substitutional Pd at a site 4.7 Å below the Al(111) surface by rev-vdW-DF2 → height of Pd above the clean surface's top atoms -4.81 Å, displacement of Pd from the lattice site 0.11 Å, distance from Pd to the nearest Al 2.80 Å, Bader charge of Pd -1.63 e, largest displacement of a host atom 0.17 Å
one Pd atom filling a single Al vacancy 2.2 Å beneath the Al/Ir-terminated (110) facet of IrAl by rev-vdW-DF2 → height of Pd above the clean surface's top atoms -2.23 Å, displacement of Pd from the lattice site 0.01 Å, distance from Pd to the nearest Ir 2.59 Å, distance from Pd to the nearest Al 2.99 Å, Bader charge of Pd -0.13 e, largest displacement of a host atom 0.11 Å